DFT results

compound, system, functional, "S − ΣS(free reactants) at 298 K, 1 bar [J/(mol K)]", Hirshfeld group charge Q of the atoms originating from the first reactant [e]
the product complex of the gas-phase ligand exchange MoO2(acac)2 + Si2H6 → MoH(O)2(acac) + CH3C(O)CHC(CH3)OSiH2SiH3, singlet; acac: acetylacetonate, ωB97X-D3(BJ), -164.1, 0.06